amorphous multicomponent oxide with In, Ga and Zn cations in a mole ratio of 1:3:6, Zn atom (bonded to 4 O; 3.37 Å from the defect) at an O vacancy (charge +2; the missing O was bonded to 1 In and 3 Zn; nearest metals Zn at 2.2 Å, In at 2.4 Å, Zn at 2.8 Å, Ga at 3.0 Å and Zn at 3.0 Å) by LAK on r2SCAN geometries (remark: such values missed their lab check; a learned potential made the glass) -> C_Q(⁶⁷Zn) -15.1 MHz
underdense amorphous InGaZnO₄ of density 5.24 g/cm³, Zn atom (bonded to 3 O; 3.17 Å from the defect) at an O vacancy holding one H (charge +1; as H on metal; the missing O was bonded to 2 Ga and 1 Zn; nearest metals Ga at 1.9 Å, Zn at 2.7 Å, Ga at 3.1 Å, Zn at 3.2 Å and Ga at 3.3 Å) by r2SCAN meta-GGA (remark: such values missed their lab check; a learned potential made the glass) -> C_Q(⁶⁷Zn) 47.7 MHz, EFG asymmetry parameter η 0.49
amorphous In-Zn oxide (In:Zn = 1:3), Zn atom (bonded to 4 O; 3.27 Å from the defect) at an O vacancy (charge 0; the missing O was bonded to 2 In and 2 Zn; nearest metals In at 1.4 Å, Zn at 2.1 Å, In at 2.7 Å, Zn at 3.2 Å and Zn at 3.3 Å) by LAK on r2SCAN geometries (remark: such values missed their lab check; a learned potential made the glass; includes a lasting rearrangement of the glass) -> C_Q(⁶⁷Zn) -26.0 MHz
amorphous multicomponent oxide with In, Ga and Zn cations in a mole ratio of 2:1:3, Zn atom (bonded to 6 O at 1.98 to 2.38 Å), defect-free, quenched sample 2 by HSE06 on r2SCAN geometries (remark: such values missed their lab check; a learned potential made the glass) -> C_Q(⁶⁷Zn) 19.2 MHz
amorphous multicomponent oxide with In, Ga and Zn cations in a mole ratio of 2:1:2, Zn atom (bonded to 4 O; 3.90 Å from the defect) at an O vacancy holding one H (charge -1; as H on metal; the missing O was bonded to 2 In and 2 Zn; nearest metals In at 2.2 Å, In at 2.2 Å, Zn at 2.5 Å, Zn at 2.9 Å and Zn at 3.0 Å) by HSE06 on r2SCAN geometries (remark: such values missed their lab check; a learned potential made the glass; it may ionize in a larger cell; metals trap two of the electrons, and in HSE06 such forms are almost never as stable as charge +1; includes a lasting rearrangement of the glass) -> C_Q(⁶⁷Zn) 24.7 MHz
amorphous Ga-Zn oxide (Ga:Zn = 1:1), Zn atom (bonded to 3 O; to 4 O without the defect; 1.50 Å from the defect) at an O vacancy (charge 0; the missing O was bonded to 1 Ga and 3 Zn; nearest metals Zn at 1.5 Å, Ga at 1.7 Å, Zn at 1.8 Å, Zn at 2.5 Å and Ga at 3.3 Å) by HSE06 on r2SCAN geometries (remark: such values missed their lab check; a learned potential made the glass) -> C_Q(⁶⁷Zn) 17.5 MHz
amorphous multicomponent oxide with In, Ga and Zn cations in a mole ratio of 3:1:2, Zn atom (bonded to 3 O; to 4 O without the defect; 2.37 Å from the defect) at an O vacancy (charge 0; the missing O was bonded to 1 In, 1 Ga and 2 Zn; nearest metals Ga at 1.8 Å, Zn at 1.9 Å, Zn at 2.4 Å, In at 2.5 Å and In at 3.4 Å) by r2SCAN meta-GGA (remark: such values missed their lab check; a learned potential made the glass) -> C_Q(⁶⁷Zn) 50.2 MHz, EFG asymmetry parameter η 0.51
a-In-Zn-O (cation ratio In:Zn = 1:5), Zn atom (bonded to 4 O; 3.15 Å from the defect) at an O vacancy (charge 0; the missing O was bonded to 3 In; nearest metals In at 1.8 Å, In at 1.9 Å, In at 2.3 Å, Zn at 3.1 Å and Zn at 3.2 Å) by LAK on r2SCAN geometries (remark: such values missed their lab check; a learned potential made the glass) -> C_Q(⁶⁷Zn) -25.4 MHz
amorphous In-Ga-Zn oxide (In:Ga:Zn = 2:1:1), Zn atom (bonded to 4 O at 1.95 to 2.03 Å), defect-free, quenched sample 1 by HSE06 on r2SCAN geometries (remark: such values missed their lab check; a learned potential made the glass) -> C_Q(⁶⁷Zn) -20.9 MHz
a-Ga-Zn-O (cation ratio Ga:Zn = 5:1), Zn atom (bonded to 4 O at 1.88 to 2.11 Å), defect-free, quenched sample 2 by LAK on r2SCAN geometries (remark: such values missed their lab check; a learned potential made the glass) -> C_Q(⁶⁷Zn) 40.9 MHz
amorphous multicomponent oxide with In, Ga and Zn cations in a mole ratio of 1:2:1, Zn atom (bonded to 5 O; 3.94 Å from the defect) at interstitial H (charge -1; as a hydroxyl; nearest metals Zn at 2.4 Å, Ga at 2.5 Å, Zn at 2.6 Å, Ga at 2.7 Å and Zn at 2.7 Å) by HSE06 on r2SCAN geometries (remark: such values missed their lab check; a learned potential made the glass; it may ionize in a larger cell; metals trap two of the electrons, and in HSE06 such forms are almost never as stable as charge +1) -> C_Q(⁶⁷Zn) 17.6 MHz
amorphous multicomponent oxide with In, Ga and Zn cations in a mole ratio of 5:1:6, Zn atom (bonded to 4 O; 2.76 Å from the defect) at an O vacancy holding one H (charge +1; as H on metal; the missing O was bonded to 1 In, 1 Ga and 2 Zn; nearest metals Ga at 1.8 Å, Zn at 2.0 Å, In at 2.1 Å, Zn at 2.7 Å and Zn at 3.0 Å) by r2SCAN meta-GGA (remark: such values missed their lab check; a learned potential made the glass) -> C_Q(⁶⁷Zn) 25.5 MHz, EFG asymmetry parameter η 0.64
a-In-Zn-O (cation ratio In:Zn = 1:1), Zn atom (bonded to 5 O; 3.73 Å from the defect) at an O vacancy (charge +2; the missing O was bonded to 3 In and 1 Zn; nearest metals Zn at 2.1 Å, In at 2.4 Å, In at 2.6 Å, In at 2.7 Å and Zn at 2.8 Å) by LAK on r2SCAN geometries (remark: such values missed their lab check; a learned potential made the glass) -> C_Q(⁶⁷Zn) 20.8 MHz
amorphous multicomponent oxide with In, Ga and Zn cations in a mole ratio of 1:3:2, Zn atom (bonded to 4 O; 3.83 Å from the defect) at an O vacancy (charge 0; the missing O was bonded to 1 In, 1 Ga and 2 Zn; nearest metals Ga at 1.4 Å, Zn at 1.4 Å, In at 2.5 Å, Zn at 2.7 Å and Zn at 3.4 Å) by HSE06 on r2SCAN geometries (remark: such values missed their lab check; a learned potential made the glass) -> C_Q(⁶⁷Zn) 9.6 MHz